First-principles data

[r2SCAN] tantalum-doped In2O3 (Ia-3) containing 4.8×10²⁰ cm⁻³ of substitutional Ta_In (1.56% of that sublattice), ordered array of neutral impurities, 6 nearest-neighbor O, pure host's r2SCAN lattice, local symmetry 2, spin-orbit coupling neglected (remark: not checked against measurements; another form is close in energy, and other methods may prefer it): number of free electrons per dopant = 2
[r2SCAN] amorphous multicomponent oxide with In, Ga and Zn cations in a mole ratio of 1:2:1, O atom (bonded to 1 In, 1 Ga and 2 Zn; 2.77 Å from the defect) at an O vacancy (charge +2; the missing O was bonded to 2 In and 1 Ga; nearest metals Ga at 2.4 Å, In at 2.4 Å, In at 2.4 Å, Zn at 3.0 Å and In at 3.6 Å) (remark: not checked against measurements; a learned potential made the glass; without the cell's charged background, about 0.2 eV higher per unit of positive charge; with the core hole its sign may differ): initial-state O 1s binding-energy shift (relative to its element's mean in the defect-free film) = 0.82 eV, initial-state O 1s binding-energy shift (relative to the same atom without the defect) = 0.38 eV